Simulation summary

Within r²SCAN, AgSr4F10 in #166 is found to have an electric field gradient V_zz at Ag of 28.6 ×10²¹ V/m² and an asymmetry parameter η of the Ag EFG tensor of 0.00.
Within r²SCAN, SmIr2Ge2 in P4/nmm (remark: metallic, and in good metals electrons carry most of the heat) is found to have an electron thermal conductivity k_e at 300 K (WF law) of 15 W/m·K, a ratio of bulk to shear moduli (K/G) of 3.06, a v_l of 4.45 km/s, a shear sound velocity of 2.12 km/s, an average sound speed v_avg of 2.39 km/s, a Debye temperature θ_D of 271 K and a minimum lattice thermal conductivity of 0.70 W/m·K.